DFT results

Within r²SCAN+rVV10, the reaction O(surface) + 2 HBr(g) → 2 Br(surface) + H2O(g) on initially bare monoclinic WO3(001), after replacing 1.8 O per nm² by 2 Br each (1.08 nm² cell) (remark: not checked against measurements) is found to have a mean ΔE_rxn from zero up to this coverage of -0.77 eV and an average reaction energy from 0.9 per nm² to this coverage of -0.98 eV.

Within r2SCAN, the SnS-type SiS monolayer (with the off-centring along the diagonal, lattice relaxed independently) (remark: not checked against measurements; the gap closes away from the polar form, so it's sensitive to the k-mesh; the gap closes, so it's sensitive to the k-mesh) is found to have an E − E_polar of 449.85 meV per 4-atom cell.